Crystal	Space group	Case	Method	Remark	Result
monoclinic Y5Gd	Pm, No. 6	-	DFT (PBEsol)	-	density of states within about 0.4 eV of the Fermi level 1.725 states/eV per atom; spin polarisation near the Fermi level -7.69 %; largest spin moment on one atom 7.278 μB
monoclinic NbTaAgLiTe6	Cm, No. 8	-	r2SCAN+SOC	-	density of states within about 0.4 eV of the Fermi level 0.209 states/eV per atom
CoPtSi2	Pmc21	-	DFT (r2SCAN)	-	density of states within about 0.4 eV of the Fermi level 0.206 states/eV per atom
TaMoN2	P-3m1	C substituting for N, 12.5% C	MS2	-	density of states within about 0.4 eV of the Fermi level 0.343 states/eV per atom
InFe3O4Cl4	-	sheet	DFT (r2SCAN)	not the ground state; doubtful	density of states within about 0.4 eV of the Fermi level 0.181 states/eV per atom; spin polarisation near the Fermi level -43.89 %
eta2-AlCu	C2/m	Sn substituting for Al (next to 6 Al and 6 Cu), 6.67% Sn	DFT (PBEsol)	-	density of states within about 0.4 eV of the Fermi level 0.211 states/eV per atom
cubic Si4GeC3	P-43m, No. 215	arsenic on the germanium site, substituted fraction x = 1/4	DFT (r2SCAN)	-	density of states within about 0.4 eV of the Fermi level 0.040 states/eV per atom
orthorhombic NbTiZrN3	Imm2, No. 44	-	DFT (r2SCAN)	-	density of states within about 0.4 eV of the Fermi level 0.391 states/eV per atom
Na3W5	R32	-	DFT (r2SCAN)	-	density of states within about 0.4 eV of the Fermi level 0.841 states/eV per atom
cubic GaLi	Fd-3m, No. 227	-	DFT (r2SCAN)	-	density of states within about 0.4 eV of the Fermi level 0.169 states/eV per atom
trigonal Ga2CO	P3m1, No. 156	phosphorus on the carbon site, substituted fraction x = 1/9	DFT (PBEsol)	-	density of states within about 0.4 eV of the Fermi level 0.101 states/eV per atom
orthorhombic NbTaP2	Pmm2, No. 25	hafnium on the tantalum site (site 3 of 4), Hf doping level: 12.5%	DFT (PBE)	-	density of states within about 0.4 eV of the Fermi level 0.267 states/eV per atom